Simulation summary

When the (110) surface of La5AgZn4 [P4/mmm] (5.3 Å film) is calculated with DFT (r2SCAN), the average nearest-neighbor distance is 3.048 Å, the z_max − z_min of the slab's atomic positions is 3.087 Å and the shortest interatomic distance is 3.039 Å.
When FrK2NbO4 [I-42m] is calculated with PET-MAD-S 1.6 (machine-learned potential), the softest optical mode frequency at q = 0 (negative if unstable) is 54.02 1/cm.
When the IrLaCa2 (100) surface [Pnma, no. 62] (3.8 Å film) is calculated with vdW-DF-cx, the γ_surf is 1.01 J/m^2.
We ran DFT (PBEsol) on the B2PAs (110) surface [I-42d, no. 122] (9.8 Å film) and found that its E_vac − E_VBM is 5.39 eV.
When the Rh2SrAs2 (001) surface [P21/c, no. 14] (4.2 Å film) is calculated with hybrid DFT (HSE06), the density of electronic states g(E) within roughly 0.2 eV on either side of the Fermi level is 0.709 states/eV per atom.
When the LaO (001) surface [I-43m, no. 217] (11.1 Å film) is calculated with hybrid DFT (HSE06) (remark: doubtful: it includes the strain energy of another functional's geometry), the γ_surf is 0.54 J/m^2.
When the ScBN2 (11-20) surface [P3m1, no. 156] (6.1 Å film) is calculated with vdW-DF-cx (remark: doubtful: it includes the strain energy of another functional's geometry), the γ_surf is -0.42 J/m^2.
When a neutral S vacancy (next to 1 Sn and 2 Ti) in SnTiHfS6 [Cm, no. 8] (27-atom cell, from the pure elements) is calculated with PET-MAD-S 1.6+D3(BJ) (machine-learned potential), the defect formation energy is 1.90 eV.
When MnBaAs2O8 [C2/m, no. 12] is calculated with r2SCAN+rVV10 (remark: not the ground state), the volume is 13.7 Å³/atom.
We ran TASK on a neutral P vacancy (next to 3 Ti and 3 V) in V3TiC2P2 [P3m1, no. 156] (32-atom cell) and found that its density of electronic states g(E) within roughly 0.4 eV on either side of the Fermi level is 0.451 states/eV per atom.
When the Cu3Ni8 (100) surface [C2/m, no. 12] (11.3 Å film) is calculated with DFT (PBEsol), the work function is 4.83 eV.
We ran DFT (r2SCAN) on Ag substituting for Cd (site 2 of 2) in Cd2ZnSe3 [P3m1] (1 in 8) and found that its substitutional energy is 1.89 eV.
We ran optB88-vdW on Sb replacing As in GaInPAs [P2221, no. 17] (1 in 8) (remark: doubtful: it includes the strain energy of another functional's geometry) and found that its substitutional energy is 0.56 eV.
When a thin film exposing the (001) face of ZrGe3 (about 10 Å thick) is calculated with DFT (r2SCAN), the work function is 4.33 eV.
When the ordered GaP0.6Sb0.4 (100) surface [Imm2, no. 44] (8.1 Å film) is calculated with DFT (r2SCAN), the E_vac − E_VBM is 5.22 eV.
When the PbAgCe (10-10) surface [P63mc, no. 186] (8.4 Å film) is calculated with DFT (r2SCAN), the work function is 4.39 eV.
When Bi substituting for Ge in CaB2GeO6 [R-3] (1 in 4) is calculated with DFT (PBEsol), the substitutional energy is 3.28 eV.
We ran DFT (r2SCAN) on Cd3BPO7 [Cm, no. 8] and found that its average distance d_avg from Cd to the 4 nearest atoms is 2.269 Å.
We ran r2SCAN+rVV10 on Cs3RbSc4S8 [R3m] and found that its formation energy is -2.07 eV atom⁻¹.
We ran DFT (r2SCAN) on the AlNi2Mg (110) surface [P4/mmm, no. 123] (4.1 Å film) and found that its work function is 4.15 eV.
We ran hybrid DFT (HSE06) on Te replacing Sb in Al2Ga2P3Sb [Pm, no. 6] (1 in 4) (remark: doubtful: it includes the strain energy of another functional's geometry) and found that its substitutional energy is 0.57 eV.
When BeTe [F-43m] is calculated with M06-SX, the calculated widest band gap in the vicinity of the Fermi level is 2.857 eV and the calculated energy gap between occupied and unoccupied states is 2.857 eV. Experimentally, BeTe (F-43m) has a band gap of 2.8 eV (zinc blende, 300 K, indirect, optical reflection).
When Mn replacing Mo (next to 8 Ta) in Mo4Ta5 [P-3m1, no. 164] (1 in 16) is calculated with hybrid DFT (HSE06), the density of electronic states g(E) within roughly 0.4 eV on either side of the Fermi level is 0.632 states/eV per atom.
We ran r2SCAN+SOC on TiTaNbHfC4 [P-1, no. 2] and found that its calculated band gap is 0.00 eV.
We ran hybrid DFT (HSE06) on the ordered Ba2As0.5P0.5 (101) surface [P4/mmm, no. 123] (17.6 Å film) and found that its density of electronic states g(E) within roughly 0.2 eV on either side of the Fermi level is 0.465 states/eV per atom.
When the (010) surface of Pb4SnSe2Te3 [Cm] (4.4 Å film) is calculated with HSEsol, the conduction band minimum below the vacuum level is 3.37 eV.
When a neutral H interstitial in MgY3Sc3Se8 [R-3m] (30-atom cell) is calculated with DFT-LDA, the density of electronic states g(E) within roughly 0.4 eV on either side of the Fermi level is 0.320 states/eV per atom.
We ran DFT (PBEsol) on Rh replacing Ir in Ir2MnHf [Fm-3m, no. 225] (1 in 16) and found that its substitutional energy is -0.16 eV.
When a sheet of TlCl2Br [Cm] (1 layer) is calculated with HISS+SOC (remark: doubtful), the conduction band minimum below the vacuum level is 5.03 eV.
When the ordered Ag2Te0.5Se2.5 (110) surface [I4/m, no. 87] (12.3 Å film) is calculated with DFT (r2SCAN), the density of electronic states g(E) within roughly 0.2 eV on either side of the Fermi level is 0.488 states/eV per atom.
We ran DFT-LDA on Pd substituting for Ir in IrCoGa2 [Fm-3m] (1 in 8) and found that its density of electronic states g(E) within roughly 0.4 eV on either side of the Fermi level is 0.552 states/eV per atom and its largest on-site spin moment is 0.056 Bohr magnetons.
We ran r2SCAN+D4 on the (110) surface of Ca2AuN [Cmcm] (6.8 Å film) and found that its E_vac − E_VBM is 2.55 eV.